Calculated properties

transition-state theory on optB88-vdW//r2SCAN+rVV10 predicts that the reaction HfCp(NMe2)3 → C11H22HfN3* + H* (by C-H scission; HfCp(NMe2)3 = (cyclopentadienyl)tris(dimethylamido)hafnium) at a full inhibitor layer of 3-hexyne (bound by hexyne → C6H9* + ½ H2; 2.7 per nm²) on bare Cu(111) (1.48 nm² cell, gas at 10 Pa) (remark: not checked against measurements; an unconfirmed saddle; the inhibitors move aside, over an unknown barrier; with estimated vibrations) has an Arrhenius activation energy at 250 °C, relative to the adsorbed state of 1.64 eV, a log10 of the surface reaction rate constant relative to the adsorbed state, k in s⁻¹, T = 250 °C of -3.1 and a log10 of the reactive sticking probability at 250 °C of -12.9. r2SCAN + SOC predicts that LaRh$_3$ (R$\bar{3}$m, #166) (cell and coordinates from the r²SCAN meta-GGA) has a ρ₀λ product along a (constant mean free path approximation) of 11.8 ×10⁻¹⁶ Ω m², a ρ₀λ product along c (constant mean free path approximation) of 14.8 ×10⁻¹⁶ Ω m² and a ρλ product (constant mean free path, from the direction-averaged conductivity) of 12.6 ×10⁻¹⁶ Ω m². HSE06 on r2SCAN geometries gives a Ga atom (bonded to 4 O; 3.35 Å from the defect) at interstitial H (charge -1; as H on metal; nearest metals Ga at 1.8 Å, In at 1.9 Å, In at 2.7 Å, Ga at 2.9 Å and Ga at 3.4 Å) in amorphous In-Ga oxide (In:Ga = 1:2) (remark: such values missed their lab check; a learned potential made the glass; usually not the lowest form at this charge) a ⁷¹Ga QCC (C_Q) of -12.9 MHz. optB86b-vdW gives a 5-layer stack of BN in Ab Bc Ca Ac Ca stacking (sites lettered from the bottom, anions in capitals) (remark: not checked against measurements) an E$_{VBM}$ − E$_{vac}$ (top side) of -5.718 eV and an E$_{CBM}$ w.r.t. the vacuum above the top surface of -1.761 eV. B2GP-PLYP-D3(BJ)//ωB97X-D3(BJ) gives the gas-phase dissociative ionization e⁻ + GeMe3(NCO) → GeMe3 + NCO⁺ + 2 e⁻ (remark: not checked against measurements) a 0 K thermochemical threshold energy of 16.40 eV. RPBE//r2SCAN+rVV10 gives the reaction SiMe2(NMe2)2 → C6H17N2Si* + H* (by C-H scission; SiMe2(NMe2)2 = bis(dimethylamino)dimethylsilane) on clean (110) facet of W (surface cell area 1.13 nm²) (remark: r2SCAN+rVV10 missed its lab check on barriers) an activation barrier from the adsorbed state of 0.37 eV and a TS energy relative to separated reactants of 0.99 eV. r2SCAN+rVV10 gives brookite TiO2 with 1 Pb for Ti and 1 O vacancy in 16 formula units (lowest arrangement found, stress-free, space group P1) (remark: not checked against measurements; the brookite cell is partly reconstructed; the brookite cell's phonons weren't tested) a shortest unit-cell edge of 5.139 Å, an intermediate unit-cell dimension of 5.449 Å, a largest lattice constant of 9.252 Å, a V$_f$.u. of 32.38 Å^3 and a largest deviation of an atom from its ideal position of 0.98 Å. DD-RSH-CAM predicts that a Re substitutional on Si in sinoite (disilicon dinitride oxide) has a nearest-neighbor Re-N distance (charge state -3) of 1.63 Å, an off-center displacement of Re (charge state -3) of 1.00 Å, a nearest-neighbor Re-N distance (charge state -4) of 1.76 Å and an off-center displacement of Re (charge state -4) of 0.56 Å. rev-vdW-DF2 gives solid Cu(C5H2F7N2)2 (C5H2F7N2 has SMILES N=C(C(F)=C([NH-])C(F)(F)F)C(F)(F)F) (P21/c molecular crystal with 2 formula units in the primitive unit cell) an average copper–nitrogen bond length of 1.959 Å, a smallest intermolecular F–H separation of 2.35 Å, an intermolecular d$_{min}$(F···F) of 2.78 Å, a smallest intermolecular F–C separation of 3.12 Å and a smallest intermolecular Cu–F separation of 3.31 Å. RPBE on r2SCAN+rVV10 geometries predicts that individual Cd atom on a free-standing 1H-MoSe$_2$ membrane with a single-atom Mo vacancy (remark: the same calculation in r2SCAN+rVV10 missed its lab check) has a depth of the deepest binding site below the free-atom energy (positive if bound) of 1.00 eV and a relative energy of the deepest site (zero: adatom on pristine sheet) of -1.16 eV. ωB97M-V//ωB97X-D3(BJ) gives gaseous RuCl(NH2) (name: amidochlororuthenium) a ground-state multiplicity of 5. rev-vdW-DF2//r2SCAN+rVV10 gives the etch step Cl2(g) → Cl (on 1 O and 2 Sr) + Cl (on 2 Sr) (Cl2 breaking its Cl-Cl bond) on bare tetragonal SrTiO3(001), SrO-ended (1.21 nm² cell) (remark: not checked against measurements) a reaction energy from the separated reactants to the product of -1.97 eV. PBE0-D3(BJ)/SMD//B3LYP-D4 predicts that the aqueous cleavage of the Si-C bond of Si(OH)3-CH2OH (a cluster model of a low-k film, as made or after a plasma) by F⁻ (3 further explicit waters, etchant at 1 mol/L, associative path) (remark: this method missed its lab check; the change with temperature is unreliable) has a base-10 logarithm of the per-bond Eyring rate in s⁻¹ at 80 °C and an etchant concentration of 1 mol L⁻¹ of -9.7. LAK on r2SCAN geometries predicts that an O atom (bonded to 2 Ga and 1 Zn; to 3 Ga without the defect; 2.84 Å from the defect) at an O vacancy holding one H (charge -1; as H on metal; the missing O was bonded to 2 Ga and 2 Zn; nearest metals Ga at 1.8 Å, Zn at 2.6 Å, Zn at 2.8 Å, Zn at 3.3 Å and Zn at 3.4 Å) in amorphous GaZnO_x (Ga/Zn = 1/2) (remark: such values missed their lab check; a learned potential made the glass; metals trap two of the electrons, and in HSE06 such forms are almost never as stable as charge +1; includes a lasting rearrangement of the glass) has a ¹⁷O C_Q of 4.63 MHz. r2SCAN+rVV10 gives a shorted ZrO$_2$ FeCAP (Pca21 phase, (001) orientation) with RhAl(110) on both sides (8 cation planes thick, CsCl-type RhAl strained to fit the film, abrupt single-domain model, polarization counted from cubic fluorite, at the interface that the polarization points away from) (remark: not checked against measurements) an areal density of contacts between zirconium in the film and rhodium in the electrode of 8.8 per nm², a minimum Zr(film)–Rh(electrode) interatomic distance d$_{min}$ of 2.93 Å, an average Zr–Rh contact length (Zr in the film, Rh in the electrode) of 3.25 Å, an areal density of contacts between zirconium in the film and aluminum in the electrode of 10.0 per nm², a minimum Zr(film)–Al(electrode) interatomic distance d$_{min}$ of 3.05 Å and an average Zr–Al contact length (Zr in the film, Al in the electrode) of 3.27 Å. PBE0-D3(BJ)//ωB97X-D3(BJ) gives the gas-phase ion-pair formation e⁻ + SnCl4(thf) → SnCl3(thf)⁺ + Cl⁻ + e⁻ (thf: tetrahydrofuran) (remark: not checked against measurements) a 0 K thermochemical threshold energy of 6.62 eV. PBE0-D3(BJ) on r2SCAN+rVV10 geometries predicts that the reaction Si-O + HCl → Si-Cl + H-O of one molecule with one Si-O bond in phosphorus-doped oxide (PSG) with 1 P per 8 Si (Si$_{32}$P$_4$O$_{74}$ cell) (typical-bond average, N = 3) (remark: barely checked against measurements; the glass is a bond-switching model; probably about 0.2 eV too low, to judge by coupled cluster on molecules; at some sites a higher saddle may lie on the way) has an energy of the transition state with respect to the separated reactants (free molecule and glass) of 1.79 eV and an energy barrier relative to the most stable pre-reaction complex at the bond of 2.00 eV. LDA gives few-layer WS$_2$ (N = 4, stacking order AbA BcB AbA BcB) (sites labeled bottom to top, uppercase for anions, carriers induced equally by top and bottom gates, Fermi-Dirac occupations at 300 K, frozen geometry, potential in the vacuum above minus that below, each extrapolated to midway between the highest and lowest atoms) (remark: the same calculation in r2SCAN+rVV10 missed its lab check) an electrostatic potential step at n$_e$ = 3×10¹³ cm⁻² of -53.0 mV. scalar-relativistic CCSD(T) gives the Ca + Ni system (two neutral atoms in free space) (collision: head-on, energy: CM frame, electronic state: lowest found) (remark: not checked against measurements) a turning-point distance for a collision energy of 1000 eV of 0.508 Å and a turning-point distance for a collision energy of 3000 eV of 0.3396 Å. ωB97M(2)//PBE0-D3(BJ) predicts that the gas-phase reaction InMe2(OMe) → InMe2 + OMe (remark: not checked against measurements) has a bond dissociation enthalpy at 298 K of 335.3 kJ mol⁻¹. DD-PBE0 on HSE06 geometries predicts that a F interstitial in InGaZnO$_4$ (IGZO) (P2/m, #10) (Ga and Zn ordered in rows, charge +2, spin 3/2, about Cs symmetry, nucleus: In with 6 O at 2.14 to 2.25 Å, 6.61 Å from the atom with the most spin, mean of 2 alike) (remark: the isotropic part lacks core polarization) has an isotropic hyperfine coupling constant a$_{iso}$ for ¹¹⁵In of -4.09 MHz and an axial hyperfine parameter b for indium-115 (with A∥ = a + 2b) of 0.06 MHz. RPBE predicts that Al (aluminum) (Fm$\bar{3}$m, #225) (relaxed [100] tensile loading at a fixed hydrostatic pressure of −2 GPa, stress and strain measured from equilibrium at that pressure) (remark: past the first instability in r2SCAN) has a true stress at 20% elongation of 8.18 GPa, a true stress at 22.5% elongation of 8.81 GPa, a true stress at 25% elongation of 9.31 GPa, a true stress at 27.5% elongation of 9.64 GPa, a true stress at 30% elongation of 9.82 GPa and a true stress at 32.5% elongation of 9.90 GPa. r²SCAN gives a Ga atom (with a share of the trapped electrons; neighbours O at 1.87, 1.88 and 2.03 Å; nearest metal In at 2.68 Å; 3.89 Å from the defect) at interstitial H (charge -1; as a hydroxyl; nearest metals Ga at 2.4 Å, Ga at 2.5 Å, Ga at 2.5 Å, Ga at 2.8 Å and In at 2.9 Å) in amorphous In-Ga oxide (In:Ga = 1:1) (remark: not checked against measurements; a learned potential made the glass; it may ionize in a larger cell; metals trap two of the electrons, and in HSE06 such forms are almost never as stable as charge +1; includes a lasting rearrangement of the glass; without the cell's charged background, about 0.2 eV higher per unit of positive charge; with the core hole its sign may differ) a Ga 1s BE shift (initial state only) vs. mean Ga BE of the defect-free film of -0.45 eV and a ΔE$_B$(Ga 1s, initial state) with respect to the same site in the defect-free cell of -0.18 eV. r2SCAN with semicore states predicts that an O atom (bonded to 2 In and 1 Ga at 1.82 to 2.13 Å) in amorphous In-Ga-Zn oxide (In:Ga:Zn = 4:2:3) (defect-free, quenched sample 6) (remark: such values missed their lab check; a learned potential made the glass) has a ¹⁷O C_Q of 4.61 MHz. transition-state theory on HSE06-D3(BJ)//r2SCAN+rVV10 gives the reaction MoCp2H2 → MoH(C5H5)2* + H* (opening one of the surface's Si-Si bonds; MoCp2H2 = bis(cyclopentadienyl)dihydridomolybdenum) on H/Si(100)-(2×1) at one H per dimer atom (cell footprint 1.18 nm², gas pressure set to 10 Pa) (remark: r2SCAN+rVV10 missed its lab check on sticking probabilities) a log10 of the surface reaction rate constant relative to the adsorbed state, k in s⁻¹, T = 250 °C of -1.0. ωB97X-D3(BJ) predicts that gaseous CFBrI (name: bromofluoroiodomethyl radical) has a Hirshfeld partial charge on carbon of -0.02 e, a Hirshfeld partial charge on fluorine of -0.06 e, a Hirshfeld partial charge on bromine of 0.02 e, a Hirshfeld partial charge on iodine of 0.06 e, a Hirshfeld spin population on the C atom of 0.62 and a Hirshfeld spin population on the F atom of 0.11. HSE06 ΔSCF on r2SCAN geometries predicts that a W substitutional on Si in 4H-silicon carbide (4H polytype, charge +2, on the Si site with 4 C at 1.88 to 1.89 Å, atom: C with 3 Si at 1.93 Å and 1 W at 1.96 Å, 2.0 Å from the defect) (remark: such values missed their lab check) has a C 1s binding energy shift with respect to the corresponding site in the pristine bulk of 1.32 eV and a C 1s core-level binding energy shift relative to the average over C sites in the perfect crystal of 1.35 eV. HSE06 on r2SCAN+rVV10 geometries predicts that a free-standing rutile (P42/mnm) TiO$_2$(110) slab with 3 cation layers (no adsorbates) (remark: not checked against measurements) has an E$_{surf}$ (mean of both faces) of 0.8 J/m2 and a vacuum-level difference ΔE$_{vac}$ between the two sides (absolute value) of 0.00 eV. scalar-relativistic CCSD(T) gives the Mn + As system (two neutral atoms in free space) (ΔE = E$_{pair}$ − ΣE_atom, lowest electronic state identified) (remark: not checked against measurements; less sure, as one determinant describes the pair poorly) an energy relative to the separated atoms at R = 1 Å of 106.7 eV, an energy relative to the separated atoms at R = 1.1 Å of 67.46 eV and an energy relative to the separated atoms at R = 1.2 Å of 43.16 eV. PBEsol gives a (110) rs-MgO/rs-BeO SL (5 and 1 cation planes in turn, stress-free, space group Pm, pseudocubic axes a ≤ b) (remark: not checked against measurements) a unit cell parameter a of 4.164 Å, a b of 4.164 Å, a unit cell parameter c of 4.237 Å, a V$_f$.u. of 18.36 Å^3 and a greatest deviation of any interaxial angle from 90° of 1.0 deg. HSE06+rVV10 on r2SCAN+rVV10 geometries gives single Sb atom on suspended single-layer 1H-MoS$_2$ with one V_S in the top face (remark: not checked against measurements) a ΔE‡ for downward passage through the sheet, relative to the landing site on the upper face of 7.60 eV and a penetration barrier from below, relative to the landing site of 4.62 eV. DD-RSH-CAM gives a Sn substitutional on Hf in monoclinic hafnium dioxide (remark: this charge state isn't settled) a nearest-neighbor Sn-O distance (charge state +2) of 2.01 Å, an off-center displacement of Sn (charge state +2) of 0.23 Å, a nearest-neighbor Sn-O distance (charge state 0) of 2.02 Å, an off-center displacement of Sn (charge state 0) of 0.05 Å, a nearest-neighbor Sn-O distance (charge state -2) of 2.10 Å and an off-center displacement of Sn (charge state -2) of 0.16 Å.